First-principles data

compound & system & method & remark & reaction energy for separately adsorbed reactants and products [eV] \\
\hline
the reaction Ir(chd)* + O* → Ir(cyclo[CH2CHCHCHCHCH])* + OH* on Ir(100) & chd: 1,3-cyclohexadiene & rev-vdW-DF2 & this method puts whole depositions too far uphill & -0.44 \\
N2H4* → NH2NH* + H* on EtCp-precovered Rh(111) (1.9 EtCp/nm²) & 1.57 nm² surface supercell & r²SCAN+rVV10//rev-vdW-DF2 & not checked against measurements; the slab's lower magnetic state isn't used & -0.41 \\